Computed values

formula	symmetry	functional	ΔEf [eV/atom]	measured
antifluorite K2O	Fm-3m	PBE0	-0.99	formation enthalpy = -86.4 kcal/mol (anti-fluorite, 298 K)